ωB97X-D3(BJ) gives an intermediate of the gas-phase ligand exchange Sc(N(CH3)2)3 + AlCl3 → Sc(N(CH3)2)2Cl + Al(N(CH3)2)Cl2 (singlet, with both the old and the new bonds) an Al-N bond distance (bond that forms during the reaction) of 1.88 Å and a Mayer bond order of the new Al–N bond made by the reaction of 0.76.
B3LYP-D4/C-PCM predicts that the second activated complex formed as H3PO4 splits the aluminum–nitrogen bond of Al(NH2)2(NH3)-NHAl(NH2)2(NH3) (a cluster mimicking AlN) in aqueous solution (3 further explicit waters, etchant at 1 mol/L, a path on which the metal first binds the new group; at this point: Al-N breaks) has a length of the Al–N bond to the leaving group of 3.082 Å and an imaginary frequency magnitude of 100 1/cm.